DFT results

Ti2TaSb [P42/mmc], neutral Sb vacancy, 32-atom cell, from the pure elements / rev-vdW-DF2 (remark: doubtful: it includes the strain energy of another functional's geometry) / E_form 4.3 eV
LaPd2F8 [C2/m, monoclinic], silver substituting for palladium, 1 in every 6 substituted / mBEEF (remark: doubtful: it includes the strain energy of another functional's geometry) / substitution energy E_sub 1.1 eV